Calculated properties

crystal, symmetry, case, measured, theory, result
ordered Hf0.5Ti0.5O2(0 1 0) slab, "P21/m, no. 11", 7.3 Å thick layer, "Hf0.5Ti0.5O2 (orthorhombic, Pbcn): optical gap = 3.42 eV (nanostructure, nanocrystalline sputtered film, allowed indirect transition, optical transmission)", HSE06, computed energy band gap 5.05 eV
InSc2YN4(1 0 0) slab, "I4/mmm, no. 139", 4.6 Å thick layer, -, r2SCAN, surface energy σ 1.02 J/m^2
4H-germanium, "P63/mmc, no. 194", -, -, LAK, computed direct band gap 0.346 eV
RhLi(11-20) slab, "P-6m2, no. 187", 7.9 Å thick layer, -, PBEsol, vacuum work function 3.50 eV
malayaite (SnCaSiO5), -, "Ge_Sn defect, 1 of 4 replaced", -, PBE, computed largest gap near EF 3.217 eV; computed energy gap between occupied and unoccupied states 3.217 eV
BeBr2, Ibam, "neutral F interstitial, 30-atom cell, Be-rich", -, SevenNet-0+D3(BJ) (machine-learned potential), formation enthalpy -1.98 eV
KNaIn2Te4, I422, -, -, PET-OMAD-S (machine-learned potential), cell volume per atom 31.7 Å³ per atom
WZrC2, -, "(11-20) slab, ~9 Å thick, indexed on the ordered crystal's axes, outermost W replaced by V", -, PBEsol, vacuum work function 3.51 eV
BiSbSTe2, "C2/m, no. 12", -, -, PBE+D3(BJ), average distance between Bi and its 6 nearest neighbours 3.073 Å
GaNi2HfAs, "I4mm, no. 107", -, -, MACE-MPA-0 (machine-learned potential), frequency of the lowest Γ-point optical mode (negative values denote imaginary frequencies) 77.98 1/cm
Nb4Zr2CaSrO16, "C2, no. 5", -, -, PBE, harmonic mean of the directional hole effective masses 1.905 m0; mixing energy relative to CaZrNb2O8 and SrZrNb2O8 in the C2 structure 1.520 meV atom⁻¹
NbTi2Zr2N5(0 1 0) slab, "Immm, no. 71", 8.8 Å thick layer, -, r2SCAN, DOS near EF (about ±0.2 eV) 0.376 states/eV per atom